First-principles data

interstitial H close to the interfaces between SiO₂ and both polar basal faces of 4H-SiC (model 3), 1.7 Å into the 4H-SiC from interface 1, the Si face, (0001), of 4H-SiC against SiO2, bonded to 1 C at charge +1, bonded to 3 Si at charge -1 by TASK (remark: one site in one model; the same calculation in HSE06 missed its lab check) → (+1/-1) charge transition level above the VBM of 4H-SiC 1.70 eV